Simulation summary

Within r2SCAN+rVV10, SnGe2Se3 (P3m1) is found to have a volume of 24.3 Å³/atom. Al$_{3}$Nb$_{2}$Pd (P6$_{3}$/mmc) was studied in r2SCAN, where its volume equals 15.6 Å³/atom. Ti3Ge (I4/mmm) was studied in r2SCAN, where its volume equals 16.2 Å³/atom. K$_{2}$Pu$_{2}$S$_{6}$U (C2/m) was studied in r2SCAN+rVV10, where its volume equals 28.9 Å³/atom. Within r2SCAN, GeNbZr (P4/nmm) is found to have a volume of 18.7 Å³/atom. AgLa$_{3}$Sn$_{2}$ (Pnma) was studied in r2SCAN, where its volume equals 31.5 Å³/atom. Within r2SCAN+rVV10, C$_{13}$H$_{14}$CuN$_{4}$O$_{2}$S (P$\bar{1}$) is found to have a volume of 9.7 Å³/atom. Within r2SCAN+U, F$_{6}$LiMgMo (P$\bar{3}$1c) is found to have a volume of 11.1 Å³/atom. BiPPd$_{3}$ (Pnma) was studied in r2SCAN, where its volume equals 17.5 Å³/atom. Within r2SCAN+U, Li4Fe2Cr3Ti3O16 (P1) is found to have a volume of 10.0 Å³/atom. KPbPaS4 (Imma) was studied in r2SCAN+rVV10, where its volume equals 30.9 Å³/atom. Within r2SCAN+rVV10, Rb4AuOBr (I4mm) is found to have a volume of 35.5 Å³/atom. Within r2SCAN, Cs2Pu2O7 (C2/m) is found to have a volume of 19.2 Å³/atom. Cs$_{2}$IrO$_{6}$Sr$_{2}$ (C2/m) was studied in r2SCAN, where its volume equals 19.9 Å³/atom. Within r2SCAN, Li$_{2}$SbSe$_{3}$ (C2/m) is found to have a volume of 21.4 Å³/atom. Ga$_{2}$SnZn$_{2}$ (I4/mmm) was studied in r2SCAN, where its volume equals 18.9 Å³/atom.